Simulation summary

When interstitial P (P_i) in CoSi in P213 (preferred site: substitutional P_Si with a Si_Co antisite and an off-lattice Co, nearest neighbours of P: 6 Co, 2 Si) is calculated with r²SCAN, the P vibrational energy ħω (lowest of three modes, frozen host lattice) is 34 meV, the P vibrational energy ħω (middle of three modes, frozen host lattice) is 43 meV and the vibrational quantum hν of P in a rigid host (stiffest of three modes) is 70 meV.
We ran LAK + Landauer transport on the bcc-Mo Σ19 (116)[1-10] symmetric tilt grain boundary containing Zn (taking the place of molybdenum atoms, 3.27 solute atoms per square nanometre) (remark: the same calculation in r2SCAN missed its lab check on pure metals' clean boundaries; the solute changed the boundary's structure; may not be converged; the boundary changed form in its last relaxation) and found that its impurity-induced excess boundary resistance (resistance × area) is -0.078 fΩ m², its specific resistance (resistance × area) is 0.819 fΩ m², its mean electron reflection probability is 49.5 % and its Landauer conductance per unit cross-sectional area is 0.6040 ×10¹⁵ S/m².
When the recoil ejection of H from the surface of amino-functionalized m-HfO2(001) with bridging NH2 at 3.8 per nm² and bridging OH at 3.8 per nm² (primary knock-on atom H, 1.39 Å deeper than the outermost atom, 1 H–O bond to the slab, directed along the normal toward vacuum, 1.06 nm² cell, 0 K) is calculated with RPBE on r²SCAN geometries (remark: not checked against measurements), the unrelaxed removal energy of neutral H (all atoms fixed) is 4.82 eV.
We ran HSE06 on C on Hf's site near the interface of amorphous HfO2 on amorphous InGaZn4O7 (1.2 Å into the amorphous HfO2 from interface 1, at a site bonded to 5 O) (remark: one site in one model; includes a wider rearrangement of the stack; involves a charge at which the stack's own anions bond to each other; this method missed its lab check; includes rebonding) and found that its mass-weighted atomic displacement on charge capture or emission, ΔQ (+2/0) is 18.7 amu^½ Å.
We ran r²SCAN on an O atom (bonded to 3 In and 1 Ga; 2.75 Å from the defect) at an O vacancy holding two H (charge 0; as two H on metals; the missing O was bonded to 4 In; nearest metals In at 2.2 Å, In at 2.2 Å, In at 2.3 Å, In at 2.4 Å and Ga at 3.7 Å) in amorphous oxide of In and Ga in the atomic ratio 2:1 (remark: such values missed their lab check; a learned potential made the glass) and found that its nuclear quadrupole coupling constant C_Q of ¹⁷O is -2.69 MHz and its electric-field-gradient (EFG) asymmetry η is 0.53.
We ran HSE06 at r²SCAN's lattice on Si on Ga's site next to a vacancy of Ga in zinc-blende GaP in F-43m (charge -2, Cs symmetry, local vibrational mode: the highest of 4, mainly a stretch of P-Si) and found that its vibrational wavenumber in the harmonic approximation using a cell with 64 sites and a single k point is 494 1/cm.
When the etch step CCl4(g) → CCl3 (near the surface, with no covalent bond to it) + Cl (on 1 Sn), where the CCl3 is held as a cation (CCl4 breaking its C-Cl bond) on clean rutile-type SnO2(110) (simulation cell of 1.29 nm²) is calculated with r²SCAN+rVV10 (remark: sensitive to the slab's thickness; the product is barely a minimum), the ZPE correction to ΔE_rxn (product relative to separated reactants) is 0.02 eV.
When oxygen interstitial (O_i) in a-In-Ga-Zn-O with In:Ga:Zn = 1:4:1 (where, in charge state 0, a peroxide bond joins an O lying 1.94 Å from Ga and 2.22 Å from In to an O lying 1.93 and 2.27 Å from two Ga atoms) is calculated with HSE06 (remark: a learned potential made the glass; not checked against measurements, and a related check on crystals missed; a single hole may be bound too weakly; one site in one model; a lower form of another sort isn't counted), the E_CBM - E(0/-) is 1.38 eV, the E_CBM - E(-/2-) is 1.98 eV, the E(0/-) - E_VBM is 1.71 eV and the E(-/2-) - E_VBM is 1.11 eV.
We ran RPBE on Ar diffusion along the coincidence interface of Rh(111) with Al-terminated α-Al2O3(0001) (matched at 3:1 surface cells, rotated by 30°, Al2O3 strained by -2.2% and -2.2%) (remark: the same calculation in r2SCAN missed its lab check; an idealized interface; the cell's two interfaces act on each other across the thin layer) and found that its excess energy of Ar on a substitutional site over the most favorable Ar configuration there is 1.22 eV and its energy of the Ar_Rh–v_Rh pair above the most favourable Ar configuration there is 0.00 eV.
We ran r²SCAN on a regular O site near the amorphous SiO2/β-Ga2O3(-201) interface (1.4 Å into the amorphous SiO2 from interface 1, total charge +1, reaction: among the atoms of O-H, a step that breaks Ga-O and O-H and forms O-H) (remark: one path at one site in one model; a more direct path may be much lower; the products have a lower arrangement; not checked against measurements) and found that its activation energy for the reverse reaction, Ea,r is 0.11 eV.
We ran r²SCAN on a Ga atom (bonded to 4 O at 1.82 to 1.89 Å) in non-crystalline In–Ga–Zn oxide with [In]:[Ga]:[Zn] = 2:1:3 (defect-free quenched configuration #5) (remark: such values missed their lab check; a learned potential made the glass; the sign means little, as η is near 1) and found that its ⁷¹Ga C_Q is -14.6 MHz and its electric-field-gradient (EFG) asymmetry η is 0.99.
When the band of the Al-Cl stretch of Cl bonded to Al (one mode per cell) at the reacting site after the step MoCl4* → MoCl3* + Cl* (earlier: MoCl5 dissociates at its bond to Cl) on clean Al(111) (in-plane cell area of 1.1 nm²) is calculated with r²SCAN+rVV10 (remark: the product may have lower forms), the average bond length for the stretching mode is 2.110 Å and the longitudinal Cartesian force constant between the bonded atoms is 13.7 eV/Å².
We ran r²SCAN+rVV10 on Ca on Mo's site in 3R-MoS2 in R3m (remark: the spin is unsure) and found that its unpaired-electron count n_unp at a net charge of 0 is 2, its unpaired-electron count n_unp at a net charge of -1 is 1, its unpaired-electron count n_unp at a net charge of -2 is 0.0, its Ca site-projected magnetic moment inside the PAW augmentation sphere, defect charge 0 is 0.04 μB and its Ca site-projected magnetic moment inside the PAW augmentation sphere, defect charge -1 is 0.02 μB.
When the reaction Ni(iPr-dad)2* → Ni(iPr-dad)* + iPr-dad* on Al/Ni-terminated NiAl(110) precovered with 1.8 CH3CH(CH2)CH3 per nm² (1.64 nm² cell, iPr-dad: 1,4-diisopropyl-1,4-diazabutadiene) is calculated with harmonic transition-state theory on rev-vdW-DF2 (remark: this method missed its lab check on clean surfaces' barriers; any barrier to entering the layer is left out; DFT didn't follow the whole path; may be too fast, as any rise to the separated fragments isn't counted), the log10 of the reactive sticking coefficient at 300 °C, neglecting site blocking by the layer is -6.7.
We ran PBEsol ΔSCF on r²SCAN+rVV10 geometries on a Mo atom (in C12H31MoN4; bonded to 4 N, and to O of the surface) of reacted Mo(NtBu)2(NMe2)2 (turned into C12H31MoN4 (with H from the slab, on O)) on (2×1)-reconstructed Si(100) surface with one Si–OH and one Si–H per dimer, all Si–OH on the same side of the row (0.42 nm⁻² coverage) (remark: not checked against measurements; the surface is metastable, as it has a lower form; other products may be lower; less sure, as electrons probably drifted into a level that the hole pulls down; less sure for a transition metal in a compound) and found that its core-level Mo 3d5/2 binding-energy shift (relative to Mo bonded to 4 N in gaseous Mo(NtBu)2(NMe2)2) is -0.17 eV.
We ran PBEsol on HSE06 geometries on a Li–Fe defect pair (LiGa–FeGa) in wurtzite GaN (charge -1, spin 3, about Cs symmetry, nucleus: Ga with 4 N at 1.92 to 1.95 Å, 5.23 Å from the atom with the most spin) (remark: a state with opposed spins is lower; not HSE06's ground state; not a gapped ground state in this method; the isotropic part lacks core polarization) and found that its isotropic hyperfine parameter a(⁶⁹Ga) is -11.9 MHz and its b(⁶⁹Ga) (axial hf term, A∥ = a + 2b) is 0.45 MHz.